Simulation summary

ωB97X-D3(BJ) gives gaseous Sc(MeCp)3 a net dipole moment of 0.89 D.